DFT results

Crystal & Space group & Case & Method & Remark & Result \\
\hline
ferroelectric orthorhombic hafnium oxide & - & Sc-N pair ($\mathrm{Sc_{Hf}}$–$\mathrm{N_{O}}$), charge +3, spin 1/2, on the O site with 3 Hf at a mean 2.10 Å, about C1 symmetry, nucleus: O with 1 N at 1.35 Å, 1 Sc at 2.27 Å and 2 Hf at 2.30 to 2.43 Å, 1.35 Å from the atom with the most spin & HSE06 & the electron may be partly the host's own & ¹⁷O hyperfine coupling (A$_{xx}$ + A$_{yy}$ + A$_{zz}$)/3 -18.6 MHz; anisotropic ¹⁷O hyperfine coupling constant b (A∥ = a + 2b) -26.7 MHz; eQV_zz/h at the ¹⁷O nucleus -12.6 MHz; η$_Q$ 0.51; N↑ − N↓ in the atom's Voronoi cell 0.143 electrons; net s-electron spin within the atom's projector augmented-wave sphere 0.003 electrons \\
monoclinic zirconia & - & H-La pair ($\mathrm{H_{i}}$–$\mathrm{La_{Zr}}$), charge +1, spin 1/2, about C1 symmetry, nucleus: O with 3 Zr at 2.15 to 2.25 Å and 1 La at 2.41 Å, 4.48 Å from the atom with the most spin & HSE06 & a lower, rearranged state exists & ¹⁷O hyperfine coupling (A$_{xx}$ + A$_{yy}$ + A$_{zz}$)/3 -3.12 MHz; anisotropic ¹⁷O hyperfine coupling constant b (A∥ = a + 2b) -1.98 MHz; eQV_zz/h at the ¹⁷O nucleus 0.91 MHz; η$_Q$ 0.44; N↑ − N↓ in the atom's Voronoi cell 0.011 electrons; net p-electron spin within the atom's projector augmented-wave sphere 0.010 electrons \\
theta-Al2O3 & C2/m & F on O's site next to a vacancy of O, charge 0, spin 1/2, on the O site with 3 Al at a mean 1.83 Å and the O site with 3 Al at a mean 1.79 Å, about C1 symmetry, nucleus: O with 4 Al at 1.84 to 2.00 Å, 3.21 Å from the atom with the most spin & PBEsol on HSE06 geometries & - & ¹⁷O hyperfine coupling (A$_{xx}$ + A$_{yy}$ + A$_{zz}$)/3 -30.1 MHz; anisotropic ¹⁷O hyperfine coupling constant b (A∥ = a + 2b) -3.28 MHz; eQV_zz/h at the ¹⁷O nucleus -0.68 MHz; N↑ − N↓ in the atom's Voronoi cell 0.026 electrons \\
rutile tin dioxide & P4$_2$/mnm & Cr incorporated on the Sn sublattice ($\mathrm{Cr_{Sn}}$), charge -1, spin 3/2, about D2h symmetry, nucleus: O with 1 Cr at 2.02 Å and 2 Sn at 2.04 Å, 2.02 Å from the atom with the most spin, mean of 2 alike & PBEsol on HSE06 geometries & not a gapped ground state in this method & ¹⁷O hyperfine coupling (A$_{xx}$ + A$_{yy}$ + A$_{zz}$)/3 0.81 MHz; anisotropic ¹⁷O hyperfine coupling constant b (A∥ = a + 2b) -0.41 MHz; eQV_zz/h at the ¹⁷O nucleus 5.99 MHz; N↑ − N↓ in the atom's Voronoi cell 0.004 electrons \\
alpha-quartz silica & - & F-S pair ($\mathrm{F_{i}}$–$\mathrm{S_{O}}$), charge 0, spin 1/2, about C1 symmetry, nucleus: O with 2 Si at 1.61 to 1.62 Å, 2.88 Å from the atom with the most spin & HSE06 & - & ¹⁷O hyperfine coupling (A$_{xx}$ + A$_{yy}$ + A$_{zz}$)/3 -14.0 MHz; anisotropic ¹⁷O hyperfine coupling constant b (A∥ = a + 2b) -3.56 MHz; eQV_zz/h at the ¹⁷O nucleus -5.45 MHz; η$_Q$ 0.19; N↑ − N↓ in the atom's Voronoi cell 0.026 electrons; net s-electron spin within the atom's projector augmented-wave sphere 0.002 electrons \\
rutile (titanium dioxide) & - & Mg-Mg pair ($\mathrm{Mg_{Ti}}$–$\mathrm{Mg_{Ti}}$), charge -1, spin 1/2, about C1 symmetry, nucleus: O with 1 O at 1.32 Å, 1 Mg at 2.07 Å and 1 Ti at 2.16 Å, with the most spin & r²SCAN on HSE06 geometries & this charge is never the stable one; in a test radical the isotropic part was over 25% off the all-electron value & ¹⁷O hyperfine coupling (A$_{xx}$ + A$_{yy}$ + A$_{zz}$)/3 -63.0 MHz; anisotropic ¹⁷O hyperfine coupling constant b (A∥ = a + 2b) -79.0 MHz \\
quartz-type germanium dioxide & - & H-Hf pair ($\mathrm{H_{i}}$–$\mathrm{Hf_{Ge}}$), charge 0, spin 1/2, about C1 symmetry, nucleus: O with 2 Ge at 1.73 to 1.78 Å, 1.78 Å from the atom with the most spin & PBEsol on HSE06 geometries & this charge is never the stable one & ¹⁷O hyperfine coupling (A$_{xx}$ + A$_{yy}$ + A$_{zz}$)/3 -43.8 MHz; anisotropic ¹⁷O hyperfine coupling constant b (A∥ = a + 2b) -3.78 MHz; eQV_zz/h at the ¹⁷O nucleus -7.64 MHz; N↑ − N↓ in the atom's Voronoi cell 0.028 electrons \\
beta-gallium oxide & C2/m & Li incorporated on the Ga sublattice ($\mathrm{Li_{Ga}}$), charge -1, spin 1/2, on the Ga site with 4 O at a mean 1.84 Å, about Cs symmetry, nucleus: O with 2 Ga at 1.78 to 1.84 Å and 1 Li at 1.83 Å, 2.94 Å from the atom with the most spin, mean of 2 alike & HSE06 & - & ¹⁷O hyperfine coupling (A$_{xx}$ + A$_{yy}$ + A$_{zz}$)/3 -3.06 MHz; anisotropic ¹⁷O hyperfine coupling constant b (A∥ = a + 2b) -3.38 MHz; eQV_zz/h at the ¹⁷O nucleus -5.82 MHz; η$_Q$ 0.66; N↑ − N↓ in the atom's Voronoi cell 0.018 electrons; net s-electron spin within the atom's projector augmented-wave sphere 0.001 electrons \\